crystal	symmetry	functional	result
WNd₆O₁₂	R-3	r2SCAN	density 7.14 g/cm³; energy above competing phases -10 meV/atom
Ra3Ba3IrAu	R3	r2SCAN	density 5.58 g/cm³; energy above competing phases -2 meV/atom; cohesive energy 2.96 eV/atom; states at Fermi level 0.36 per eV per atom
Sn₂Ag₆Nb₅Mg₂Li₅	P4/mmm	r2SCAN	density 6.77 g/cm³; cohesive energy 3.50 eV/atom; states at Fermi level 0.45 per eV per atom
BiAl₂HgSbTe	Cm	r2SCANh	density 6.11 g/cm³; energy above competing phases 93 meV/atom